1. Ni2Si (Pnma): DFT-r2SCAN (remark: not checked against measurements) share of the projected density of states at the Fermi level (Si s orbitals) 2 %, share of the projected density of states at the Fermi level (Si p orbitals) 21 %, share of the projected density of states at the Fermi level (Ni s orbitals) 4 %, share of the projected density of states at the Fermi level (Ni p orbitals) 3 %, share of the projected density of states at the Fermi level (Ni d orbitals) 71 %
2. scission of surface-bound CH3C into surface-bound CH3 and a carbon adatom on W(110): r2SCAN+rVV10//rev-vdW-DF2 (remark: the same calculation in rev-vdW-DF2 missed its lab check) activation barrier from the adsorbed reactant 1.80 eV
3. N_O in the Pt(111)/a-Al2O3/Pt(111) stack, at interface 1, 1.1 Å away from the last atomic plane of the electrode, bonded to 2×Al and 1×Pt, 9.9×10¹³ cm⁻²: DFT-r2SCAN (remark: one site in one model; the defect moves or rebonds away from this site; includes a wider rearrangement of the stack; another form of the defect shifts it differently; only its sign was checked against measurements) shift of the electron barrier (positive if the effective work function rises) 0.01 eV
4. isolated neutral Al–Ag diatomic system, energies in the center-of-mass system, classical scattering by the repulsive branch of the lowest state identified: scalar-relativistic r2SCAN (remark: not checked against measurements) momentum-transfer cross section (at 100 eV) 3.65 Å², momentum-transfer cross section (at 300 eV) 2.25 Å², momentum-transfer cross section (at 1000 eV) 1.12 Å², momentum-transfer cross section (at 3000 eV) 0.536 Å²
5. thermally activated atomic layer deposition of Al3Ta on the Al termination of Al3Ta(110) by successive exposures to Ta[N(CH3)2]5, Al(CH3)2Cl and then H2, doses: 10 Pa for 2 s then 100 Pa for 10 s then 100 Pa for 10 s, with 5 s purges: a mean-field microkinetic model on rev-vdW-DF2 (worse than guessing on published processes) (remark: this model missed its lab check; the model has no sink for the precursor's carbon, so any that stays limits growth; saturation is unsure, as dense layers rebuild the surface; no growth of Al3Ta, with solid TaC favoured; that may be false, as this functional puts deposition too far uphill; not yet steady) net Al growth per cycle (200 °C) -0.012 atoms/nm², net Ta growth per cycle (200 °C) 0.00 atoms/nm²
6. Al0.75Sc0.25N (wurtzite), Si content 12.5% of cation sites, compensating cation vacancies 4.17% of cation sites, cell and ions relaxed to zero stress, one Al28Sc12Si6N48 SQS cell, single ferroelectric domain: DFT (LDA) (remark: not checked against measurements) elastic constant C11 306 GPa, elastic constant C12 147 GPa, elastic constant C13 120 GPa, elastic constant C33 234 GPa, elastic constant C44 101 GPa
7. amorphous In-Zn oxide (In:Zn = 5:1), O atom (bonded to 2 In and 2 Zn; 3.81 Å from the defect) at interstitial H (charge -1; as H on metal; nearest metals In at 1.9 Å, In at 1.9 Å, Zn at 2.8 Å, Zn at 2.9 Å and In at 3.1 Å): DFT-r2SCAN (remark: not checked against measurements; a learned potential made the glass; usually not the lowest form at this charge; includes a lasting rearrangement of the glass; without the cell's charged background, about 0.2 eV higher per unit of positive charge; with the core hole its sign may differ) initial-state O 1s binding-energy shift (relative to its element's mean in the defect-free film) -0.01 eV, initial-state O 1s binding-energy shift (relative to the same atom without the defect) 0.11 eV
8. adsorbate-free (111) surface of CoSi2 with Si/Co/Si as its top three atomic layers, C atom (bonded to 3 H and C; one of 4 alike) of intact adsorbed Zr(NEtMe)4, adsorbate coverage of 0.91 per nm²: RPBE ΔSCF on r2SCAN+rVV10 geometries (remark: not checked against measurements) core-level C 1s binding-energy shift (relative to C bonded to 3 H and C in gaseous Zr(NEtMe)4, after adding the adsorbate-free surface's work function) 0.11 eV